Simulation summary

Task: estimate the SevenNet-0 (machine-learned potential) result for Hf$_2$TiP$_2$O (I4/mmm, tetragonal) (remark: without LO-TO splitting).
Answer: top optical phonon 537 cm-1

Task: estimate the r2SCAN result for HfZr$_2$N$_3$ (C2/m, monoclinic).
Answer: volume 11.9 Å³/atom

Task: estimate the PBE result for Nb4CrGe (P4/mcc).
Answer: lattice constant a 6.298 Å and lattice constant c 5.194 Å

Task: estimate the LAK result for NdFeO$_3$ (Pm$\bar{3}$m, cubic) (at 10 GPa) (remark: not the ground state).
Answer: net moment 1.42 μB/atom